DFT results

## carbon interfacial diffusion at the coincidence-lattice interface of Mo(110) against Ru(0001), commensurate 15:16 supercell, rotated 24.7°, with Ru strained 3%/0.9%
RPBE results
remark: the same calculation in r2SCAN missed its lab check; an idealized interface
C interstitial migration barrier along [-111]: 1.60 eV
C interstitial migration barrier along [1-12]: 1.60 eV

## C diffusion along the coherent interface of Ir(111) with Ru(0001), commensurate 1:1 supercell, rotated 0°, with Ru strained 0.5%/0.5%
r2SCAN meta-GGA results
remark: this method missed its lab check; an idealized interface
C interstitial migration barrier along [-101]: 1.29 eV
C interstitial migration barrier along [1-21]: 1.29 eV

## C diffusion along the Σ3 (111)[1-10] symmetric tilt grain boundary in bcc W
DFT (PBEsol) results
remark: the same calculation in r2SCAN missed its lab check
C interstitial migration barrier along [1-10]: 2.63 eV
C interstitial migration barrier along [11-2]: 2.63 eV